Simulation summary

Q: What does transition-state theory on HSE06-D3(BJ)//r²SCAN+rVV10 give for the reaction C3H7Cl2OSi* + H2 → C3H8Cl2OSi + H* at a full inhibitor layer of trichloro(propyl)silane (bound by Si(nPr)Cl3 + H* → SiC3H7Cl2* + HCl; 2.7 per nm²) on amorphous Al₂O₃ surface with an OH density of 7.2 nm⁻² (1.11 nm² cell, gas at 10 Pa) (remark: r2SCAN+rVV10 missed its lab check on layers' densities and losses; one patch of a glass that a learned potential made; the loss may only thin the layer; the slab has a lower form; with estimated vibrations)?
A: The lg(r_net / s⁻¹) per site, competing pathways excluded, T = 150 °C is -23.3, the lg(r_net / s⁻¹) per site, competing pathways excluded, T = 250 °C is -18.5, the lg(r_net / s⁻¹) per site, competing pathways excluded, T = 350 °C is -15.2 and the lg(r_net / s⁻¹) per site, competing pathways excluded, T = 450 °C is -12.9.